VAu [P2$_{1}$/m] by HSE06 -> theoretical band gap 0.00 eV
InAlBP3 [Pmn21], (110) surface, 10.5 Å film by r²SCAN -> theoretical band gap 0.69 eV